Crystal  System  Theory  Remark  Result
non-crystalline Ta28.57O71.43  substitutional rhenium impurity at the tantalum site  DFT-HSE06  this method failed its lab check; a learned potential made the glass  site-to-site standard deviation of the ε(+2/+1) transition level relative to the valence band maximum 0.18 eV; site-to-site standard deviation of the ε(+1/0) transition level relative to the valence band maximum 0.24 eV; site-to-site standard deviation of the ε(0/-1) transition level relative to the valence band maximum 0.24 eV; site-to-site standard deviation of the ε(-1/-2) transition level relative to the valence band maximum 0.51 eV; site-to-site standard deviation of the ε(+2/0) transition level relative to the valence band maximum 0.08 eV
amorphous Al2O3  interstitial Ti  DFT-HSE06  this method failed its lab check; a learned potential made the glass  site-to-site standard deviation of the ε(+3/+2) transition level relative to the valence band maximum 0.43 eV; site-to-site standard deviation of the ε(+2/+1) transition level relative to the valence band maximum 0.31 eV; site-to-site standard deviation of the ε(+1/0) transition level relative to the valence band maximum 0.49 eV
non-crystalline Sc40O60  interstitial carbon atom  DFT-HSE06  this method failed its lab check; a learned potential made the glass  site-to-site standard deviation of the ε(-3/-4) transition level relative to the valence band maximum 0.32 eV; site-to-site standard deviation of the ε(+4/+2) transition level relative to the valence band maximum 0.24 eV; site-to-site standard deviation of the ε(+2/0) transition level relative to the valence band maximum 0.15 eV; site-to-site standard deviation of the ε(+1/-1) transition level relative to the valence band maximum 0.25 eV; site-to-site standard deviation of the ε(0/-2) transition level relative to the valence band maximum 0.36 eV; site-to-site standard deviation of the ε(-2/-4) transition level relative to the valence band maximum 0.19 eV
non-crystalline Hf12.5Al25O62.5  substitutional zirconium impurity at the aluminum site  DFT-HSE06  this method failed its lab check; a learned potential made the glass  site-to-site standard deviation of the ε(+1/0) transition level relative to the valence band maximum 0.17 eV; site-to-site standard deviation of the ε(0/-1) transition level relative to the valence band maximum 0.27 eV; site-to-site standard deviation of the ε(+1/-1) transition level relative to the valence band maximum 0.15 eV